Computed values

reactant complex of the gas-phase ligand exchange Hf(N(CH3)2)4 + SiH2Cl2 → Hf(N(CH3)2)3Cl + SiH2ClN(CH3)2, multiplicity = 1; r2SCAN-D4//ωB97X-D3(BJ) (remark: not checked against measurements); enthalpy at 298 K relative to the separated reactants: -38.5 kJ/mol
reactant complex of the gas-phase oxidative addition Ru(tmm)(CO)2 + PH3 → RuH(PH2)(tmm)(CO)2, singlet; tmm: trimethylenemethane; PBE0-D3(BJ)//ωB97X-D3(BJ) (remark: not checked against measurements); enthalpy at 298 K relative to the separated reactants: -173.4 kJ/mol
intermediate of the gas-phase oxidative addition Ir(Me-amd)(CO) + CH4 → IrH(Me-amd)(CH3)(CO), singlet, with both the old and the new bonds; Me-amd: N,N'-dimethylacetamidinate; PBE0-D3(BJ)//ωB97X-D3(BJ) (remark: not checked against measurements); enthalpy at 298 K relative to the separated reactants: -74.9 kJ/mol
reactant complex of the gas-phase protolysis RuOF4 + CH3CH(CH3)OH → RuO(CH3CH(CH3)O)F3 + HF, multiplicity = 1; PW6B95-D3(BJ)//ωB97X-D3(BJ) (remark: not checked against measurements); enthalpy at 298 K relative to the separated reactants: -61.7 kJ/mol